[SevenNet-l3i5 (machine-learned potential)] Na₂BePbP₂ (sodium beryllium lead phosphide) (space group P3m1) (remark: without LO-TO splitting): highest phonon wavenumber at q = 0 (without LO–TO splitting) = 522 1/cm
[PET-OMat-S (machine-learned potential)] NiPt₂PdSi₄ (nickel platinum palladium silicide) (space group Pm): cell volume per atom = 14 Å3/atom
[DFT-PBEsol] YbFCl (space group P4/nmm): strong optical absorption onset E_onset at 10 μm⁻¹ = 7.036 eV, 589 nm reflectivity = 9.737 %, refractive index at 589 nm = 1.907, extinction coefficient at 589 nm = 0.000, refractive index at 193 nm = 2.361, extinction coefficient at 193 nm = 0.013
[MACE-MPA-0 (machine-learned potential)] Cd₃HgSe₂Te₂ (space group R3m) (remark: without LO-TO splitting): highest phonon wavenumber at q = 0 (without LO–TO splitting) = 176 1/cm